At the transition-state theory on HSE06-D3(BJ)//r²SCAN+rVV10 level, the reaction [C4H10N]* + MoO2Cl2 → Cl* + [C4H10N]MoO2Cl* at a full inhibitor layer of butylamine (bound by BuNH2 + OH* → C4H10N* + H2O; 3.6 per nm²), less one molecule per cell, on amorphous Al2O3 surface bearing 7.2 OH groups per nm² (1.11 nm² periodic slab, gas held at 10 Pa) (remark: not checked against measurements; an unconfirmed saddle; one patch of a glass that a learned potential made; other bonds change too; the slab has a lower form; with estimated vibrations) shows a base-10 logarithm of the unimolecular rate constant from the adsorbed state in s⁻¹ at 400 °C of 3.8.
According to transition-state theory on rev-vdW-DF2//r²SCAN+rVV10, the reaction [C2H3O2]* + Ru(cymene)(chd) → [C2H3O2]Ru(cymene)* + chd (Ru(cymene)(chd) = (1,3-cyclohexadiene)(p-cymene)ruthenium) at a full inhibitor layer of acetic acid (bound by AcOH + OH* → C2H3O2* + H2O; 0.7 per nm²) on methylated amorphous SiO2 as a model for SiOCH, with 2.8 Si–CH3 nm⁻² and 1.4 OH nm⁻² (1.45 nm² periodic slab, gas held at 10 Pa) (remark: not checked against measurements; from a constrained structure, not a true saddle; one patch of a glass that a learned potential made; the constraint may raise the top; the slab may have a lower form; the true top may be higher; with estimated vibrations) has a base-10 logarithm of the unimolecular rate constant from the adsorbed state in s⁻¹ at 250 °C of -18.4.